| crystal | symmetry | case | functional | average DOS within approximately ±0.4 eV of the Fermi level [states/eV per atom] |
|---|---|---|---|---|
| NiCu3 | P4/mmm | - | PBEsol+U | 0.402 |
| Pt7Sn | Fm-3m | point defect Zn(Sn), 1 in every 4 substituted | DFT-HSE06 | 0.776 |